First-principles data

Q: What does hybrid DFT (HSE06) give for orthorhombic Ga6AlPSb6 (space group Imm2) ((001) plane strained biaxially by -1%)?
A: The computed band gap is 0.94 eV.

Task: estimate the hybrid DFT (HSE06) result for tetragonal Cu2Al (space group I4/mmm) (same cell size and shape as Ni2Al).
Answer: C13 204.4 GPa, C33 199.2 GPa, C44 159.0 GPa, transverse acoustic velocity vT in polycrystalline form 2.938 km/s and θD from the mean sound velocity 439.1 K